Calculated properties

1. Hf4CoAuP2 (Pm): DFT-r2SCAN states at the Fermi level 0.38 per eV per atom
2. BaAg2In5 (Immm): DFT-r2SCAN states at the Fermi level 0.33 per eV per atom
3. CaY3Pt8 (P3m1): DFT-r2SCAN states at the Fermi level 0.54 per eV per atom
4. VMoNi6 (Pmm2): DFT-r2SCAN states at the Fermi level 0.75 per eV per atom